compound & symmetry & case & method & lattice strain Δd/d_0 of the (0001) planes [%] \\
\hline
CoCu2Al2 & R3m & -1% biaxial strain in the (0001) plane & DFT-PBE & 0.678 \\
C1 N1 Ti2 & R-3m & biaxial ε_∥ = +2.25%, (0001) plane & DFT (LDA) & -1.322 \\
Ge1 Si1 & R-3m & biaxial ε_∥ = +2%, (0001) plane & DFT-PBE & -0.707 \\
Bi2 Mn1 Te4 & R-3m & biaxial ε_∥ = -3%, (0001) plane & rev-vdW-DF2 & 3.102 \\
hexagonal diamond Si & - & biaxial ε_∥ = -0.75%, (0001) plane & DFT-PBEsol & 0.281 \\
C1 Hf5 N4 & R-3m & biaxial ε_∥ = -3.6%, (0001) plane & DFT-PBEsol & 3.075 \\
wurtzite CdS & - & biaxial ε_∥ = -2.4%, (0001) plane & DFT-PBE & 2.118 \\
Al5 As5 In2 Sb2 & R3m & biaxial ε_∥ = +2%, (0001) plane & DFT-PBE & -0.981 \\
InAlCO & P3m1 & +2.4% biaxial strain in the (0001) plane & DFT-PBEsol & -2.220 \\
W2MoS6 & P3m1 & +1.5% biaxial strain in the (0001) plane & r2SCAN+D3(BJ) & -0.768 \\
Al1 As3 In3 P1 & R3m & biaxial ε_∥ = -0.75%, (0001) plane & DFT (LDA) & 0.458 \\
W2MoN3 & R3 & -0.8% biaxial strain in the (0001) plane & DFT-PBEsol & 0.615 \\
Cd5 S3 Se3 Zn1 & P3m1 & biaxial ε_∥ = -0.5%, (0001) plane & DFT (r2SCAN) & 0.429 \\
Ga2AsSb & P3m1 & +2% biaxial strain in the (0001) plane & DFT-PBE & -0.681 \\
cinnabar-type HgTe & - & biaxial ε_∥ = +0.75%, (0001) plane & DFT-PBEsol & -0.673 \\
39R-SiC & - & biaxial ε_∥ = +3%, (0001) plane & DFT-PBEsol & -0.591 \\
Ga2 In3 P5 & R3m & biaxial ε_∥ = -4.5%, (0001) plane & DFT-PBEsol & 2.598 \\
HfSnS2Se2 & P3m1 & -3% biaxial strain in the (0001) plane & PBE+D3(BJ) & 1.608 \\
Cd1 Hg1 S4 Zn2 & P3m1 & biaxial ε_∥ = -1%, (0001) plane & DFT (r2SCAN) & 0.708 \\
Se1 Sn3 Te2 & P-3m1 & biaxial ε_∥ = -1.2%, (0001) plane & DFT-PBEsol & 1.308 \\
AuCuSn2 & R-3 & +2% biaxial strain in the (0001) plane & DFT (LDA) & -1.451 \\
Ge1 N8 Si5 & R-3m & biaxial ε_∥ = -0.75%, (0001) plane & DFT-PBEsol & 0.197 \\
Al2NP & R3m & -1.5% biaxial strain in the (0001) plane & DFT-PBE & 0.803 \\
ZnSiN2 & R3m & +1.6% biaxial strain in the (0001) plane & DFT-PBE & -0.757 \\